Calculations on In2LuAlSe4S2 (P1) with DFT-r2SCAN yield a m<sub>e</sub>* of 0.18 m_e. With DFT-PBEsol, we obtain for Hf<sub>6</sub>VMoSi<sub>4</sub> (No. 12) a shear modulus (VRH average) of 61.60 GPa, a Hill-averaged Young's modulus of 163.0 GPa, a max. Γ phonon freq. (computed cell) of 362.0 cm⁻¹, an energy relative to the composition-weighted average of Hf<sub>3</sub>MoSi<sub>2</sub> and Hf<sub>3</sub>VSi<sub>2</sub> in their Cmmm forms of 2.139 meV per atom, a Poisson's ratio (Hill) of 0.323 and a polycrystalline longitudinal sound velocity of 4.655 km s⁻¹. With DFT-r2SCAN, we obtain for InGaP<sub>2</sub> (No. 26) a frequency of the lowest Γ-point optical mode (negative values denote imaginary frequencies) of 56.96 cm⁻¹, a direction-averaged lattice contribution to the thermal conductivity at 300 K of 51.85 W/m·K and an isotropic average of the lattice thermal conductivity tensor at 300 K in the absence of isotopic disorder of 53.38 W/m·K. Calculations on Ba<sub>2</sub>N<sub>2</sub>F (No. 15) (+2% equibiaxial strain in (001)) with r2SCAN+SOC yield a computed bandgap energy of 0.00 eV. Calculations on coloradoite (mercury telluride) with AM05 yield a computed bandgap energy of 0.00 eV. In experiments on it, the band gap is 0.0 eV (zincblende, 298 K, zero-gap, direct). Calculations on Cd2SSe (P-4m2) with GLLB-SC yield a computed bandgap energy of 1.75 eV. Calculations on TiRuCoGa (No. 216) (at a pressure of 8 GPa) with SevenNet-0 (machine-learned potential) (remark: without LO-TO splitting) yield a maximum zone-center phonon frequency (no LO-TO splitting) of 202 cm⁻¹. Calculations on In4GaAsBi4 (R3m) with DFT-PBEsol (remark: doubtful; metallic, and in good metals electrons carry most of the heat; the lattice part leaves out scattering by electrons, so may be too high) yield a direction-averaged lattice contribution to the thermal conductivity at 300 K of 2.018 W/m·K, a lattice thermal conductivity κ<sub>L</sub> along c at 300 K of 1.324 W/m·K and an isotropic average of the lattice thermal conductivity tensor at 300 K in the absence of isotopic disorder of 2.020 W/m·K. With AM05, we obtain for chalcopyrite-type CuPN<sub>2</sub> (uniaxial strain ε = +2.4% along [001]) an elastic strain energy of 3.606 meV per atom and a σ (uniaxial, tension positive) of 5.138 GPa. With DFT-r2SCAN, we obtain for Mg<sub>6</sub>SO<sub>3</sub>Se<sub>2</sub> (No. 1) (+3% equibiaxial strain in (100)) a lattice parameter along the a axis of 6.090 Å, a lattice constant b of 6.404 Å, a c of 6.606 Å, a ρ<sub>calc</sub> of 2.955 g cm⁻³, a nearest-neighbor distance averaged over all atoms of 2.136 Å and a shortest bond length from Mg to its first coordination sphere of 1.983 Å. With DFT-HSE06, we obtain for ScLaPt<sub>2</sub>Al<sub>2</sub> (No. 164) a computed bandgap energy of 0.00 eV. With HSE06+D3, we obtain for TeAsI (No. 156) an average volume per atom of 31.6 Å³ per atom. With DFT-HSE06, we obtain for MgAs<sub>2</sub> (No. 98) (under +1.8% shear between [110] and [001]) a computed bandgap energy of 1.50 eV. With DFT-r2SCAN, we obtain for TlSe-type InGaTe<sub>2</sub> (No. 140) an average volume per atom of 30.9 Å³ per atom. Calculations on MgGe<sub>4</sub>O<sub>9</sub> (No. 5) with BLYP+D3(BJ) yield an average volume per atom of 12.0 Å³ per atom. With DFT-HSE06, we obtain for YBi3O4Se2 (Amm2) (-0.5% biaxial strain in the (001) plane) a computed minimum direct band gap of 2.596 eV. Calculations on Cd<sub>2</sub>Zn<sub>3</sub>SSe<sub>4</sub> (No. 160) with HISS yield a computed minimum direct band gap of 2.253 eV. With DFT-r2SCAN, we obtain for Mo<sub>2</sub>Ru<sub>3</sub>Ir<sub>2</sub>Rh (No. 38) a lattice parameter along the a axis of 4.356 Å, a lattice constant b of 5.469 Å, a c of 9.459 Å, a ρ<sub>calc</sub> of 14.48 g cm⁻³ and a nearest-neighbor distance averaged over all atoms of 2.686 Å. With DFT-PBEsol, we obtain for V<sub>8</sub>NiPd (No. 65) an aggregate shear-wave velocity V<sub>S</sub> of 2.154 km s⁻¹ and a Debye temperature from elastic constants of 310.4 K. With evGW@r2SCAN, we obtain for BaSr3Mg2P4 (Cm) a computed bandgap energy of 2.14 eV. Calculations on Cd<sub>2</sub>ZnTe<sub>3</sub> (No. 36) with PET-OMat-S (machine-learned potential) yield a frequency of the lowest Γ-point optical mode (negative values denote imaginary frequencies) of 27.29 cm⁻¹, a direction-averaged lattice contribution to the thermal conductivity at 300 K of 3.396 W/m·K and an isotropic average of the lattice thermal conductivity tensor at 300 K in the absence of isotopic disorder of 3.441 W/m·K. With r2SCAN+D3(BJ)-ATM, we obtain for Ca<sub>2</sub>SnSe<sub>3</sub> (No. 71) an ε<sub>∞</sub> (isotropic average) of 8.981 and a long-wavelength index of refraction (isotropic average) of 2.997. Calculations on Co3InN (Pm-3m) with WC yield a total magnetic moment per atom of 0.54 μB/atom. Calculations on ZrCuGa<sub>5</sub> (No. 123) with DFT-PBEsol (remark: without LO-TO splitting) yield a maximum zone-center phonon frequency (no LO-TO splitting) of 239 cm⁻¹.